Calculated properties

Q: What does r2SCAN give for Ge<sub>4</sub>Si<sub>3</sub>C in Pm, monoclinic ((100)-plane biaxial strain: -2.4%) (remark: without LO-TO splitting)?
A: The highest Γ-point phonon frequency is 597 1/cm.

Task: estimate the PBEsol result for ordered In<sub>0.6</sub>Ga<sub>0.4</sub>Sb in Cm, monoclinic.
Answer: bulk modulus 46 GPa

Task: estimate the r²SCAN-L result for NbRhCu4 in F-43m (at 9 GPa).
Answer: electronic density of states near the Fermi level (within about 0.2 eV) 0.310 states/eV per atom

Q: What does PBEsol give for RbO in Cmce, orthorhombic?
A: The one-third of the trace of the high-frequency dielectric tensor is 2.837 and the static refractive index n(0) averaged over directions is 1.684.

Task: estimate the r2SCAN result for K<sub>2</sub>MgGeSe<sub>4</sub> in I-42m, tetragonal (remark: doubtful).
Answer: directionally averaged hole effective mass (harmonic mean) 1.264 m_0

Task: estimate the HSE06 result for Pt<sub>3</sub>In<sub>2</sub>Cu in P-3m1, trigonal (same cell size and shape as Pt<sub>3</sub>Ag<sub>2</sub>Cu).
Answer: electronic density of states near the Fermi level (within about 0.2 eV) 0.433 states/eV per atom

Task: estimate the PBEsol result for Hf<sub>4</sub>ZnC<sub>2</sub>S in P-6m2, hexagonal.
Answer: heat of formation -1.0 eV atom⁻¹

Task: estimate the rev-vdW-DF2 result for SnBr<sub>4</sub> in I-42m, tetragonal.
Answer: theoretical lowest direct band-gap energy E<sub>dir</sub> 2.107 eV

Q: What does r2SCAN give for theta-Al<sub>2</sub>O<sub>3</sub> (-0.5% uniaxial strain parallel to [010])?
A: The static k value is 8.
In experiments on unstrained Al2O3 (R-3c), the static permittivity is 9.7 (96% alumina ceramic).

Q: What does PET-OMAD-S (machine-learned potential) give for ScPdAs in F-43m, cubic?
A: The bulk modulus is 117 GPa.

Task: estimate the PBEsol result for NaSrLaBr<sub>6</sub> in P3, trigonal.
Answer: theoretical lowest direct band-gap energy E<sub>dir</sub> 3.248 eV

Q: What does HSE06 give for Ba<sub>3</sub>CoO<sub>6</sub> in C2/m, monoclinic (same cell size and shape as Ba<sub>3</sub>IrO<sub>6</sub>)?
A: The magnetic moment per atom is 0.3 μB/atom.

Task: estimate the HSE06 result for Ba4SrAu2S7O in Cm (-1.5% biaxial strain in the (100) plane).
Answer: average volume per atom 26 A^3/atom

Q: What does HSE06 give for B2 Cu1 Zr2 in Cmmm (remark: doubtful: it includes the strain energy of another functional's geometry)?
A: The heat of formation is -0.7 eV atom⁻¹.

Task: estimate the LDA result for KNa<sub>2</sub>H<sub>3</sub> in Immm, orthorhombic.
Answer: lowest ω<sub>opt</sub>(Γ) (< 0 if imaginary) 48.52 1/cm

Task: estimate the PBEsol result for Y<sub>2</sub>CN<sub>2</sub>O<sub>2</sub> in P-3m1, trigonal ((0001)-plane biaxial strain: -1.5%).
Answer: lowest ω<sub>opt</sub>(Γ) (< 0 if imaginary) 118.8 1/cm, lattice thermal conductivity (κ<sub>xx</sub> + κ<sub>yy</sub> + κ<sub>zz</sub>)/3 at 300 K 11.14 W/m-K, κ<sub>L</sub> perpendicular to c at 300 K 12.76 W/m-K, κ<sub>L</sub> along the c axis at 300 K 7.894 W/m-K and orientation-averaged phonon thermal conductivity at 300 K for isotopically pure material 11.14 W/m-K